Calculated properties

Calculations on silver replacing hafnium (Ag_{Hf}) in HZO (HfZrO4) in Pc, No. 7 (polar orthorhombic phase, Hf and Zr in alternate (001) planes, charge 0, spin 1/2, about C1 symmetry, nucleus: Zr with 7 O at 2.02 to 2.27 Å, 2.1 Å from the atom with the most spin) with PBEsol on HSE06 geometries (remark: hardly checked against measurements for such a metal; the isotropic part lacks core polarization) yield an axial hyperfine parameter b of ⁹¹Zr (defined by A∥ = a + 2b) of -0.17 MHz.
With LAK on r²SCAN geometries, we obtain for an In atom (bonded to 6 O; 3.80 Å from the defect) at an O vacancy with one H 2.3 Å away (charge -1; as H on metal; the missing O was bonded to 1 In and 2 Zn; the metals nearest to the vacant site are Zn at 1.5 Å, Zn at 1.6 Å, In at 1.8 Å, In at 3.0 Å and In at 3.7 Å) in amorphous In-Zn mixed oxide with a molar In-to-Zn ratio of 5:1 (remark: such values missed their lab check, which had only other elements; a learned potential made the glass; it may ionize in a larger cell; metals trap two of the electrons, and in HSE06 such forms are almost never as stable as charge +1; the sign means little, as η is near 1) an indium-115 quadrupolar coupling C_Q of -234 MHz.
Calculations on the reaction MoI* → Mo* + I* on Si-terminated Mo3Si(110) precovered with 11.8 Si per nm² (1.35 nm² cell) with r²SCAN+rVV10//rev-vdW-DF2 (remark: the same calculation in rev-vdW-DF2 missed its lab check on clean surfaces' barriers; the barrier may be too high, as the path starts above the reactants' lowest state; the surface itself rearranges) yield a difference in gas-referenced transition-state energy between the covered and clean surfaces (covered − clean) of -0.85 eV.
Calculations on wurtzite GaN with 2.08% of the anions replaced by P (stress-free, Ga48PN47 cell) with HSE06 (remark: this method missed its lab check) yield a theoretical bandgap energy (counting any defect levels) of 2.9 eV.
With harmonic transition-state theory on r²SCAN+rVV10//rev-vdW-DF2, we obtain for the elementary step (CH3)2NNH2* → N(CH3)2* + NH2* on the Ir(111) surface precovered by acetylacetonate (3.1 per nm²) (1.61 nm² cell, acac: acetylacetonate) (remark: the same calculation in rev-vdW-DF2 missed its lab check on clean surfaces' barriers; the layer has a lower arrangement that the search missed; the layer rearranges into a higher form than its reference, and a lower one may exist; the search may have missed a lower arrangement of the layer; may be too fast, as any rise to the separated fragments isn't counted) a decadic logarithm of the forward rate coefficient in s⁻¹ at 200 °C of 10.6, a decadic logarithm of the forward rate coefficient in s⁻¹ at 300 °C of 10.6 and a decadic logarithm of the forward rate coefficient in s⁻¹ at 400 °C of 10.5.
With r²SCAN+rVV10, we obtain for the etch step *RuBr + *Br → RuBr2(g) (the Ru is an adatom, and takes Br from the terrace) on RuAl(110) with 1.0 Br per nm² on the terrace (1.00 nm² cell) (remark: r2SCAN+rVV10's magnetism here may be an artefact; the open-shell product is less sure) a ZPE correction to ΔEr to the separated products of -0.03 eV.
With ωB97M-V/C-PCM//B3LYP-D4, we obtain for H3PO4-mediated Ti–O bond scission in the TiO2 model cluster Ti(OH)3-OTi(OH)3 in water (1 further explicit water, etchant at 1 mol/L, a path on which the metal first binds the new group) (remark: this method missed its lab check; the change with temperature is unreliable; rough, as its top isn't a saddle; B3LYP-D4 and ωB97M-V disagree, so the saddle may be misplaced; the metal has fewer neighbors than in many solids, so may react far more easily than its film; the metal may hold too few waters; ωB97M-V's barriers on metals are below measured ones; forms with a further bridge, which can be much lower, were left out) a log10 of the Eyring rate constant per bond (s⁻¹) at 80 °C and 1 M etchant of 4.3 and a log10 of the Eyring rate constant per bond (s⁻¹) at 160 °C and 1 M etchant of 5.9.
Calculations on the decomposition of surface-bound Si2H6 to surface-bound SiH3SiH2 and H on Mo(321) with 6.3 coadsorbed I atoms per nm² (1.11 nm² cell) with harmonic transition-state theory on RPBE//rev-vdW-DF2 (remark: the layer rearranges into a higher form than its reference, and a lower one may exist; an adsorbate has partly split; an adsorbed state may be short-lived; it may split as it lands; the saddle is mainly another motion than the bond's breaking) yield a decadic logarithm of the forward rate coefficient in s⁻¹ at 200 °C of 11.7, a decadic logarithm of the forward rate coefficient in s⁻¹ at 300 °C of 12.0 and a decadic logarithm of the forward rate coefficient in s⁻¹ at 400 °C of 12.2.
With r2SCAN, we obtain for the 18 O atoms (those within 4 Å of the defect) at an O vacancy with one H 3.0 Å away (charge -1; as H on metal; the missing O was bonded to 3 Ga; the metals nearest to the vacant site are Ga at 1.0 Å, Ga at 1.8 Å, Ga at 2.5 Å, Ga at 3.0 Å and Ga at 3.2 Å) in a-Ga2O3 (remark: not checked against measurements; a learned potential made the glass; metals trap two of the electrons; includes a lasting rearrangement of the glass; without the cell's charged background, about 0.2 eV higher per unit of positive charge) an average initial-state O 1s core-level binding energy shift relative to the same atoms in the defect-free structure of -0.19 eV.
Calculations on a vacancy of O next to interstitial H in HfO2 in Pca21 (charge -3, at a 3-fold site of O, C1 symmetry, local vibrational mode: the highest of 3) with r2SCAN (remark: the structure may be metastable in r2SCAN) yield a harm. freq. of 1865 cm-1 and a harmonic vibrational frequency of the deuterated defect (H → D) of 1325 cm-1.
Calculations on B on C's site next to Mg on Si's site in 4H-SiC in P63mc (4H polytype, charge 0, spin 1/2, on the hexagonal site of Si and the quasi-cubic site of C, about C1 symmetry, nucleus: C with 4 Si at 1.88 to 1.89 Å, 2.9 Å from the atom with the most spin) with HSE06 (remark: this charge is never the stable one) yield a ¹³C hyperfine tensor eigenvalue with the smallest absolute value of 5.26 MHz, an intermediate-magnitude principal value of the ¹³C hyperfine tensor of 5.47 MHz, a principal ¹³C hyperfine coupling constant of largest magnitude of 24.9 MHz and a core polarisation term of the ¹³C isotropic HFCC of -7.11 MHz.
With B2GP-PLYP-D3(BJ)//ωB97X-D3(BJ), we obtain for the gas-phase dissociative ionization of NbF5(thf) forming the NbF5⁺ ion and neutral tetrahydrofuran plus 2 e⁻ (thf: tetrahydrofuran) (remark: not checked against measurements) a thermochemical threshold Eth(0 K) of 14.48 eV.
Calculations on an In atom (with a share of the trapped electrons; neighbours O at 2.14, 2.18 and 2.23 Å; nearest metal Ga at 2.65 Å; 2.83 Å from the defect) at interstitial H (charge -1; as a hydroxyl; nearest metals Zn at 2.6 Å, Zn at 2.6 Å, Zn at 2.6 Å, Ga at 2.7 Å and Zn at 2.7 Å) in amorphous In-Ga-Zn oxide (In:Ga:Zn = 1:3:6) with r2SCAN (remark: such values missed their lab check, which had only other elements; a learned potential made the glass; metals trap two of the electrons, and in HSE06 such forms are almost never as stable as charge +1; includes a lasting rearrangement of the glass) yield an indium-115 quadrupolar coupling C_Q of 297 MHz and an EFG tensor asymmetry of 0.77.
With ωB97M-V//ωB97X-D3(BJ), we obtain for gaseous Mo(MeCp)(CO)2 (name: dicarbonyl(methylcyclopentadienyl)molybdenum) an adiabatic electron affinity (AEA) of 1.43 eV.
With rev-vdW-DF2//r²SCAN+rVV10, we obtain for the etch step (*O)2SiF2 + CF4(g) → (*O)SiF3 + *OCF3 (CF4 breaking the Si-O back bond; once the site has reacted with 1 HF) on amorphous SiO2 with 4.1 F per nm² (at the Si that starts bonded to F at 1.56, F at 1.57, O at 1.60 and O at 1.60 Å, whose 1.60 Å bond breaks, 1.45 nm² cell) (remark: r2SCAN+rVV10 missed its lab check on barriers; one patch of a glass that a learned potential made; one site of one small amorphous model; the surface is metastable, as it has a lower form) an intrinsic activation barrier (referenced to the adsorbed reactants) of 3.03 eV, an E(TS) − E(separated reactants) of 2.81 eV, a backward barrier of 3.04 eV and a largest energy rise from any state to a later one on the reaction profile (overall barrier) of 3.03 eV.
Calculations on Pd diffusion along the (11-22)[1-100] symmetric tilt grain boundary in hcp Ru with PBEsol (remark: the same calculation in r2SCAN missed its lab check) yield a ΔE_sub of Pd relative to the most stable Pd state there of 0.00 eV and an energy difference between the substitutional Pd–vacancy pair on Ru sites and the most stable state of Pd there of 2.26 eV.
With r2SCAN, we obtain for an O atom (bonded to 3 In and 1 Ga; 3.17 Å from the defect) at interstitial H (charge -1; as a hydroxyl; nearest metals In at 2.5 Å, In at 2.6 Å, Ga at 2.6 Å, In at 2.6 Å and In at 2.8 Å) in amorphous In-Ga-Zn oxide (In:Ga:Zn = 3:2:1) (remark: not checked against measurements; a learned potential made the glass; it may ionize in a larger cell; metals trap two of the electrons, and in HSE06 such forms are almost never as stable as charge +1; without the cell's charged background, about 0.2 eV higher per unit of positive charge; with the core hole its sign may differ) an initial-state oxygen 1s core-electron binding energy minus its mean value in the film without defects of -0.21 eV and a ΔEB(O 1s, initial state) with respect to the same site in the defect-free cell of -0.31 eV.
With r²SCAN + defect scattering theory, we obtain for a vacancy–carbon defect pair (V_{Ti}–C_{i}) in tetragonal titanium trialuminide (Al3Ti) in I4/mmm, No. 139 (D022 structure) (remark: not checked against measurements; probably only metastable against splitting into two defects) a direction-averaged residual resistivity per atomic percent in the dilute limit of 35.0 μΩ cm per at.%, an a-axis residual resistivity per atomic percent in the dilute limit of 32.1 μΩ cm per at.% and an out-of-plane (c-axis) residual resistivity per at.%, dilute limit of 40.7 μΩ cm per at.%.
With RPBE on r²SCAN geometries, we obtain for one impact of a neutral 25 eV Kr atom on Si(100)-2×1 fully covered by Br-Si-Si-Br dimers (incident along the normal, on a line that passes 0.93 Å from Br 2.1 Å above the top and 0.70 Å from Si at the top, slab at 0 K, at the moment of the greatest force on the projectile) (remark: not checked against measurements; one trajectory, not a mean) a potential energy U, with U = 0 for the slab at rest and the projectile infinitely far away of 10.93 eV.
With HSE06, we obtain for an extra oxygen atom in an interstitial position near the SiO2/SiC(1-100) boundary (4H polytype) (1.8 Å into the 4H-SiC from interface 2, bonded to 1 C + 1 Si at charge +2, bonded to 3 Si at charge -2) (remark: one site in one model; shallow levels aren't counted; includes a wider rearrangement of the stack; the defect moves or rebonds away from this site) a charge state stable throughout the bandgap of 4H-SiC of 0.00 e.
With r2SCAN, we obtain for platinum impurity atoms dissolved in cubic zirconium carbide (ZrC) in Fm-3m, No. 225 (rich limits set by the pure elements or spontaneous vacancies, ignoring other compounds) (remark: this method missed its lab check) a Q (V_C mechanism, equilibrium, Zr-rich, from the most stable site) of 3.29 eV and an equilibrium Ea for C-vacancy-assisted diffusion from the ground-state site, C-rich of 4.65 eV.
Calculations on In_5 on clean β-Mo2N(001) (unreacted with the surface) with RPBE (remark: the same calculation in r2SCAN+rVV10 missed its lab check) yield an E_upright/heaped − E_flat of 0.22 eV.
Calculations on an O atom (of a hydroxyl; neighbours Zn at 2.04 Å (which has 5 O), In at 2.23 Å (6 O), In at 2.38 Å (7 O); H at 0.970 Å; 0.97 Å from the defect) at interstitial H (charge +1; as a hydroxyl; nearest metals In at 2.5 Å, In at 2.7 Å, In at 2.7 Å, In at 2.7 Å and Zn at 2.7 Å) in a-InGaZnO (In:Ga:Zn = 2:2:1) (1 eV broadening, energy scale calibrated to ZnO's measured peak) with r²SCAN with half a core hole (remark: not checked against measurements; a learned potential made the glass; includes a lasting rearrangement of the glass) yield an O K-edge XAS peak cross-section (1st of 2 peaks) of 0.80 Mb and an absolute height of the 2nd of 2 peaks in the oxygen K-edge absorption spectrum of 1.35 Mb.
With harmonic transition-state theory on RPBE//rev-vdW-DF2, we obtain for the reaction HI* + O* → OH* + I* on Sc/Si-terminated ScSi(010) (axes c < a < b) a log10 of the site-normalized forward rate constant in s⁻¹ at unit coverages, 200 °C of 11.8, a log10 of the site-normalized forward rate constant in s⁻¹ at unit coverages, 300 °C of 11.9, a log10 of the site-normalized forward rate constant in s⁻¹ at unit coverages, 400 °C of 11.9 and a log10 kb (s⁻¹ per site, unit coverages) at 300 °C of -7.4.
Calculations on carbon replacing oxygen (C_{O}) in alpha-alumina with G₀W₀@r²SCAN + r²SCAN relaxation energies (remark: an unsure finite-size correction; the carriers may be the host's own; a charge may not be stable; the host's gap may be too narrow; not converged with the cell's size; not checked against measurements) yield a transition level ε(+4/+5) measured from the VBM of 1.10 eV.
With ωB97M-V/SMD//B3LYP-D4, we obtain for aqueous Ga-O scission with the HF/H3O⁺ pair as the etchant (GaCl2(H2O)-OGa(OH)2(H2O) cluster for Ga2O3) (3 further explicit waters, etchant at 1 mol/L, its parts already together, a path on which the metal first binds the new group) (remark: this method missed its lab check; the change with temperature is unreliable; rough, as its top isn't a saddle; the metal has fewer neighbors than in many solids, so may react far more easily than its film; the metal may hold too few waters; ωB97M-V's barriers on metals are below measured ones; forms with a further bridge, which can be much lower, were left out) a ΔG‡(80 °C, largest rise from reactants or any earlier minimum) of 25.5 kJ/mol and a common logarithm of the transition-state theory (TST) rate per bond per second with 1 molar pre-associated etchant at 80 °C of 9.1.
Calculations on the SiH3F···AlH2F product complex formed by gas-phase ligand exchange between SiH2F2 and AlH3 (singlet) with PBE0-D3(BJ)//ωB97X-D3(BJ) (remark: not checked against measurements) yield a H_rel (298 K, separated reactants as zero) of -87.7 kJ/mol.
Calculations on interstitial Ga in amorphous Ta2O5 (charge +3, mean over cells) with PBEsol on r²SCAN geometries (remark: not checked against measurements; a learned potential made the glass) yield an Em for migration 10 Å away from the lowest-energy site of 2.15 eV.
With r2SCAN, we obtain for a fluorine–aluminum defect pair (F_{O}–Al_{Si}) in sinoite (disilicon dinitride oxide) (charge 0, C1 symmetry, atom: the defect's F, with 1 Si and 1 Al as neighbours) an Einstein frequency along the stiffest axis (all other atoms fixed) of 576 cm-1, a second-highest vibrational wavenumber from the single-atom partial Hessian (all other atoms frozen) of 279 cm-1 and an Einstein wavenumber along the softest principal axis (all other atoms fixed) of 219 cm-1.
With B3LYP-D4/C-PCM, we obtain for TS2 for Ge–O bond cleavage in Ge(OH)3-OGe(OH)3 (GeO2 cluster model) by aqueous OH⁻ (4 further explicit waters, etchant at 1 mol/L, associative path; at this point: Ge-O breaks) an internuclear distance of the scissile Ge–O bond to the leaving group of 2.515 Å and an unsigned wavenumber of the imaginary mode of 93 cm-1.
With LAK on r²SCAN geometries, we obtain for an O atom (bonded to 2 In and 1 Ga; 3.98 Å from the defect) at interstitial H (charge -1; as H on metal; nearest metals In at 1.8 Å, In at 2.0 Å, In at 3.0 Å, In at 3.4 Å and Ga at 3.5 Å) in amorphous In-Ga mixed oxide with a molar In-to-Ga ratio of 2:1 (remark: such values missed their lab check; a learned potential made the glass; usually not the lowest form at this charge; includes a lasting rearrangement of the glass) a ¹⁷O quadrupolar coupling constant C_Q of 5.39 MHz.
With ωB97M-V/SMD//B3LYP-D4, we obtain for the second transition state in the aqueous cleavage of the Si-O bond of Si(OH)3-OH by OH⁻ (1 further explicit water, etchant at 1 mol/L, associative path; at this point: Si-O breaks and H transfer) a Wiberg bond index of the Si–O bond to the leaving group of 0.23, an IAO charge on the central Si atom of 1.89 e and an IAO charge q(O) of the leaving atom of -0.98 e.